First-principles data

isolated slab with 8 metal-atom layers built from bulk ferroelectric Pca21 HfO2 in the (101) orientation, polar axis [001], H2O-covered surfaces (1 H2O/36 Å² each) by PBEsol on r²SCAN+rVV10 geometries (remark: not checked against measurements; includes the effect of the field from its faces' net charge; it may have no barrier to the lower form; only metastable) => slab energy in excess of the bulk crystal and free H2O at 0 K, divided by the total area of both surfaces 0.949 J m⁻², energy measured from the monoclinic (P21/c) bulk and a reservoir of free H2O at 0 K 329.5 meV per cation
isolated slab with 5 metal-atom layers built from bulk ferroelectric Pca21 Hf0.5Zr0.5O2 in the (111) orientation, P_s along c, interleaved Hf and Zr atomic layers, H⁺(ads) on the negative surface and OH⁻(ads) on the positive, 2 each per 45 Å² cell by LDA on r²SCAN+rVV10 geometries (remark: not checked against measurements; includes the effect of the field from its faces' net charge; it may have no barrier to the lower form; only metastable) => slab energy in excess of the bulk crystal and free H2O at 0 K, divided by the total area of both surfaces 0.829 J m⁻², energy measured from the monoclinic (P21/c) bulk and a reservoir of free H2O at 0 K 278.1 meV per cation, E(products) − E(reactants) per pair of charges put on the faces when the bare slab takes up H2O -2.157 eV
t-ZrO2 (112) slab in vacuum (P42/nmc, 8 cation layers), Miller indices based on a 3.6 × 3.6 × 5.2 Å unit cell, relaxed in-plane lattice constants, areas taken before relaxation, unpassivated by r²SCAN on r²SCAN+rVV10 geometries (remark: not checked against measurements; the film left that phase as it relaxed, and what it became depends on the search) => surface excess energy per unit area relative to the parent crystal, averaged over both sides 1.289 J m⁻², total energy relative to the bulk m-phase (P21/c) 451.7 meV per cation, vacuum-level difference ΔE_vac between the two sides (absolute value) 0.00 eV